Calculated properties

hydroxylated monoclinic ZrO2(-111), with 4.5 bridging OH per nm², surface Zr atom (bonded to 6 O, and to Cl of the adsorbate; 1.6 Å below the adsorbate-free surface's top heavy atom) beside reacted SOCl2 (split into OS (on O and Zr), HCl (with H from the slab, on Zr) and Cl (on Zr)), coverage 0.75 per nm² by PBEsol ΔSCF on r²SCAN+rVV10 geometries (remark: its lab check passed, but had no case like this; its calibration, in a metal, may not carry over; other products may be lower; less sure for a transition metal in a compound) => Zr 3d5/2 core-level binding energy (CLBE, from the surface's pre-adsorption vacuum level, aligned to one measured peak) 185.57 eV
lone Fe adatom at a step of Au(100) whose edge runs along a close-packed row by transition-state theory on r²SCAN+rVV10 (remark: this method missed its lab check on barriers; the prefactor is assumed, and may be tenfold off) => step-edge exchange rate per path for adatom descent at 25 °C 1.6e+08 s⁻¹, step-edge exchange rate per path for adatom descent at 100 °C 1.2e+09 s⁻¹, step-edge exchange rate per path for adatom descent at 250 °C 1.3e+10 s⁻¹, step-edge exchange rate per path for adatom descent at 400 °C 5e+10 s⁻¹
Si3H8 on F-covered, Si-terminated TiSi2(111) (C54 phase, F coverage 13.2 nm⁻²), 1.36 nm² of surface per periodic cell by RPBE//rev-vdW-DF2 (remark: the same calculation in rev-vdW-DF2 missed its lab check on clean surfaces; the surface itself rearranges; the layer rearranges into a lower form than its reference; it may split as it lands; the layer has a lower arrangement that the search missed; the search may have missed a lower arrangement of the layer; may include a further rebuilding of the surface; the layer is metastable) => adsorption energy, with more negative values meaning stronger binding 0.26 eV
a shorted capacitor of polar (Pca21) Hf0.5Zr0.5O2 (001) between Ta-ended TaN(111) electrodes, 8 cation planes thick, ordered alloy, rock-salt TaN strained to fit the film, abrupt single-domain model, polarization counted from cubic fluorite, with 1/2 O removed for each outermost cation at its top interface, at the top electrode by RPBE on r²SCAN+rVV10 geometries (remark: the same calculation in r2SCAN+rVV10 missed its lab check; an electrode reconstructed; includes any change in the interface's bonding) => change in electron barrier height on polarisation reversal (pointing away from the electrode minus towards it) 0.62 eV
the reaction Ru(CH3)Cp(CO)2* → Ru(CH3)Cp(CO)* + CO* on Ru(0001) precovered with 10.1 H per nm², 1.59 nm² cell by optB88-vdW//rev-vdW-DF2 (remark: the same calculation in rev-vdW-DF2 missed its lab check on clean surfaces' barriers; the search may have missed a lower arrangement of the layer) => activation energy from the adsorbed reactant 0.16 eV, transition-state energy relative to the gas-phase reactant -2.19 eV, change in transition-state energy from the clean surface, with both energies relative to the gas 0.39 eV
indium gallium oxide (amorphous, 2 In per 1 Ga), O atom (bonded to 2 In and 1 Ga at 1.85 to 2.14 Å) (the higher in coupling of 2 such), no defects, quench #4 by HSE06 on r²SCAN geometries (remark: such values missed their lab check; a learned potential made the glass) => C_Q (e²qQ/h) of ¹⁷O 5.09 MHz
F-terminated m-ZrO2(-111) (18.0 F nm⁻²), reaction Zr* + 4 F* + 3 H2O(g) → Zr vacancy + ZrF(OH)3(g) + 3 HF(g) at a top Zr atom (originally bonded to 6 F; already out on the surface, 6.4 Å from its lattice site), rebuilt surface structure, A_cell = 1.33 nm² by r²SCAN+rVV10 (remark: this method missed its lab check on which materials etch; the surface has many rebuilt forms, and lower ones may exist; the surface is metastable, as it has a lower form) => energy of the overall reaction per atom removed 4.24 eV
monoclinic HfO2 (space group #14), Ba_Hf-V_O, charge -1, spin 1/2, on the O site with 3 Hf at a mean 2.08 Å, about C1 symmetry, nucleus: O with 3 Hf at 2.06 to 2.17 Å, 3.71 Å from the atom with the most spin by r²SCAN on HSE06 geometries (remark: in a test radical the isotropic part was over 25% off the all-electron value) => isotropic hyperfine interaction with the oxygen-17 nucleus -9.07 MHz, axial component of the ¹⁷O hyperfine tensor, (A∥ − A_iso)/2 -1.52 MHz
sapphire (Al2O3), Cl_O-F_O, charge -1, spin 1/2, about C1 symmetry, nucleus: F with 3 Al at 1.80 to 2.03 Å and 1 O at 2.06 Å, part of the defect, 1.8 Å from the atom with the most spin by HSE06 (remark: this charge is never the stable one) => local spin population from Voronoi analysis 0.048 electrons, spin-up minus spin-down p occupation in the atom's PAW sphere 0.021 electrons
gallium zinc oxide (amorphous, 1 Ga per 1 Zn), O atom (neighbours Ga at 1.85 Å (which has 4 O), Ga at 1.86 Å (5 O), Zn at 2.00 Å (4 O); 1.65 Å from the defect) at an O vacancy (charge +2; the missing O was bonded to 2 Ga and 1 Zn; nearest metals Zn at 1.8 Å, Ga at 2.0 Å, Ga at 2.4 Å, Ga at 3.0 Å and Zn at 3.2 Å) by r²SCAN ΔSCF (remark: not checked against measurements; a learned potential made the glass; without the cell's charged background, about 0.2 eV higher per unit of positive charge) => O 1s core-level binding energy shift relative to the O average in the defect-free film 0.31 eV
protonolysis reaction GeH2(OH)2(g) + H2O(g) → GeH(OH)3(g) + H2(g) by transition-state theory with Eckart tunneling on CCSD(T)//ωB97X-D3(BJ) (remark: the same calculation in ωB97M-V missed its lab check on rates; its basis overbinds saddles with such heavy atoms, so the barrier is probably too low) => log10(k∞/cm³ molecule⁻¹ s⁻¹) at 100 °C -35.6, log10(k∞/cm³ molecule⁻¹ s⁻¹) at 200 °C -31.1, log10(k∞/cm³ molecule⁻¹ s⁻¹) at 300 °C -28.0, log10(k∞/cm³ molecule⁻¹ s⁻¹) at 400 °C -25.8
Si3H8* → SiH3SiH2* + SiH3* on O-precovered, Si-terminated Mo3Si(110) (17.0 O/nm²), 1.35 nm² of surface per periodic cell by harmonic transition-state theory on r²SCAN+rVV10//rev-vdW-DF2 (remark: the same calculation in rev-vdW-DF2 missed its lab check on clean surfaces' barriers; the surface itself rearranges; the layer rearranges into a lower form than its reference; an adsorbed state may be short-lived; it may split as it lands; the layer has a lower arrangement that the search missed; the program warned about an electronic state; counts from the reactant's rearranged layer; the top may be too high, as its layer is in a higher form than the reactant's; the search may have missed a lower arrangement of the layer; may include a further rebuilding of the surface; no saddle, and the path may rise further) => log10(kf/s⁻¹) at 200 °C -18.9, log10(kf/s⁻¹) at 300 °C -13.1, log10(kf/s⁻¹) at 400 °C -9.1